| compound | space group | method | result |
|---|---|---|---|
| La5Ni6Al11 | Cmmm | r²SCAN | electrons per atom (filled shells, Al 3p) 2.2; band centre from the Fermi level (filled shells, Al 3p) -3.03 eV |
| YBiO4 | P21/c | r²SCAN | electrons per atom (filled shells, Y 4d) 1.1; band centre from the valence band top (filled shells, Y 4d) -2.10 eV; electrons per atom (filled shells, Bi 6s) 1.0; band centre from the valence band top (filled shells, Bi 6s) -8.52 eV; electrons per atom (filled shells, Bi 6p) 1.1; band centre from the valence band top (filled shells, Bi 6p) -3.78 eV |
| Ca2LaMoO6 | P21/c | r2SCAN+U | electrons per atom (filled shells, O 2p) 5.0; band centre from the valence band top (filled shells, O 2p) -3.45 eV |
| NiSbF | Pmmn | r²SCAN | electrons per atom (filled shells, F 2p) 5.6; band centre from the Fermi level (filled shells, F 2p) -4.98 eV |
| Fr2TlInF6 | Fm-3m | r²SCAN | electrons per atom (filled shells, In 5p) 0.6; band centre from the valence band top (filled shells, In 5p) -3.94 eV; electrons per atom (filled shells, F 2p) 5.7; band centre from the valence band top (filled shells, F 2p) -2.61 eV |
| InGa4 | Fmmm | r²SCAN | electrons per atom (filled shells, In 5s) 1.2; band centre from the Fermi level (filled shells, In 5s) -4.59 eV; electrons per atom (filled shells, In 5p) 1.7; band centre from the Fermi level (filled shells, In 5p) -4.13 eV; electrons per atom (filled shells, Ga 4s) 1.3; band centre from the Fermi level (filled shells, Ga 4s) -5.19 eV |
| C14H12O10Pb2S2 | P21/c | r2SCAN+rVV10 | electrons per atom (filled shells, C 2p) 2.8; band centre from the valence band top (filled shells, C 2p) -4.65 eV; electrons per atom (filled shells, O 2p) 4.8; band centre from the valence band top (filled shells, O 2p) -3.27 eV; electrons per atom (filled shells, S 3p) 1.5; band centre from the valence band top (filled shells, S 3p) -6.88 eV |
| Mn3Al9Ge | P63/mmc | r²SCAN | electrons per atom (filled shells, Mn 3d) 6.1; band centre from the Fermi level (filled shells, Mn 3d) -2.21 eV; electrons per atom (filled shells, Al 3p) 2.2; band centre from the Fermi level (filled shells, Al 3p) -4.26 eV; electrons per atom (filled shells, Ge 4s) 1.3; band centre from the Fermi level (filled shells, Ge 4s) -10.03 eV |
| Zn2GaSn | I-42d | r²SCAN | electrons per atom (filled shells, Zn 3d) 10; band centre from the Fermi level (filled shells, Zn 3d) -7.64 eV; electrons per atom (filled shells, Ga 4s) 1.5; band centre from the Fermi level (filled shells, Ga 4s) -6.44 eV; electrons per atom (filled shells, Ga 4p) 2.7; band centre from the Fermi level (filled shells, Ga 4p) -3.38 eV |
| Cs2AgAcI6 | P-3m1 | r2SCAN+rVV10 | electrons per atom (filled shells, Cs 5p) 6.0; band centre from the valence band top (filled shells, Cs 5p) -8.00 eV; electrons per atom (filled shells, Ag 4d) 9.9; band centre from the valence band top (filled shells, Ag 4d) -2.79 eV; electrons per atom (filled shells, Ac 6d) 1.9; electrons per atom (filled shells, Ac 5f) 0.5 |
| Na4La3YTe8 | R-3m | r2SCAN+rVV10 | electrons per atom (filled shells, La 5d) 1.8; electrons per atom (filled shells, La 4f) 0.2; band centre from the valence band top (filled shells, La 4f) -0.80 eV; electrons per atom (filled shells, Y 4d) 1.8; electrons per atom (filled shells, Te 5s) 1.7; band centre from the valence band top (filled shells, Te 5s) -9.82 eV |
| K2PbHgF6 | P4mm | r²SCAN | electrons per atom (filled shells, K 3p) 6.0; band centre from the valence band top (filled shells, K 3p) -12.51 eV; electrons per atom (filled shells, Pb 6s) 1.8; band centre from the valence band top (filled shells, Pb 6s) -5.12 eV; electrons per atom (filled shells, Pb 6p) 0.7; band centre from the valence band top (filled shells, Pb 6p) -3.88 eV |